First-principles data

| compound | case | method | remark | NQCC C_Q for Ga-71 [MHz] | asymmetry ηQ of the quadrupole coupling tensor |
|---|---|---|---|---|---|
| amorphous InGaZnO_x (In/Ga/Zn molar ratio 2/1/3) | Ga atom (bonded to 4 O; 2.63 Å from the defect) at interstitial H (charge -1; as a hydroxyl; nearest metals Ga at 2.3 Å, Zn at 2.6 Å, Ga at 2.6 Å, In at 2.8 Å and In at 2.8 Å) | r2SCAN meta-GGA | such values missed their lab check; a learned potential made the glass; metals trap two of the electrons, and in HSE06 such forms are almost never as stable as charge +1; includes a lasting rearrangement of the glass | 9.2 | 0.46 |
| amorphous InGaZnO_x (In/Ga/Zn molar ratio 1/2/1) | Ga atom (bonded to 5 O; 2.44 Å from the defect) at an O vacancy (charge +2; the missing O was bonded to 1 In and 2 Ga; nearest metals In at 2.4 Å, Ga at 2.4 Å, Zn at 2.7 Å, Zn at 2.8 Å and Zn at 3.0 Å) | r2SCAN meta-GGA | such values missed their lab check; a learned potential made the glass | -37.3 | 0.39 |